compound & space group & case & method & remark & result \\
\hline
(010) Cr$_4$N surface & Fdd2 & 4.6 Å film & PBEsol & doubtful & mean density of states in a window of roughly ±0.2 eV centred on E$_F$ 0.586 states/eV per atom; spin polarization around the Fermi energy 7.02 % \\
Mg4NbRh5 & P4/mmm & (101) surface, 12.2 Å film & r²SCAN+D3(BJ) & - & mean density of states in a window of roughly ±0.2 eV centred on E$_F$ 0.566 states/eV per atom \\